Pt3Te8 (space group R-3, rhombohedral) | r2SCAN+rVV10 | plasma frequency ω_p: 3.91 eV | Fermi-surface rms average of v_F: 5.42 ×10⁵ m/s | λ × ρ_0: 18.7 ×10⁻¹⁶ Ω m² | lowest Drude plasma frequency: 3.55 eV | ω_p,max: 4.54 eV | product of resistivity and electron mean free path along the most favourable axis: 14.0 ×10⁻¹⁶ Ω m²